Simulation summary

## Ru(0001), with a quarter layer of O in hcp hollows (2×2), recoil ejection of O from the surface, kick along the outward normal to the O atom, which has 3 O-Ru bonds to the surface and is outermost, 1.01 nm² cell at 0 K, one trajectory after a recoil of 6.322 eV
r²SCAN molecular dynamics results
force pulling the O back (at 6.41 fs): 4.36 eV/Å
force pulling the O back (at 14.41 fs): 4.35 eV/Å
force pulling the O back (at 26.23 fs): 1.39 eV/Å
force pulling the O back (at 39.73 fs): 0.64 eV/Å
force pulling the O back (at 60.73 fs): 0.24 eV/Å